Task: estimate the r2SCAN with semicore states result for an O atom (bonded to 2 Ga and 1 Zn at 1.86 to 1.92 Å) in low-density amorphous structure of InGaZnO4 at 5.53 grams per cubic centimetre (pristine structure from quench run 3) (remark: such values missed their lab check; a learned potential made the glass).
Answer: quadrupole coupling C_Q of ¹⁷O 4.74 MHz